First-principles data

At the r2SCAN meta-GGA level, hafnium germanate (No. 141) shows a total magnetic moment per atom of 0.00 μB per atom.

At the r2SCAN meta-GGA level, Mg4Ga2N (I41/amd) shows a formation enthalpy of -0.44 eV/atom.

At the DD-r2SCANH with spin-orbit coupling level, AcGaO3 (Pm-3m) shows a difference between the lowest direct and fundamental band gaps (E_dir − Eg) in DD-r2SCANH of 0.00 eV.

According to derived from displacements and Berry phases for the dielectric response (r2SCAN+U), MgNiGe2O6 (No. 15) has a mean infrared-active phonon frequency of 324 cm-1.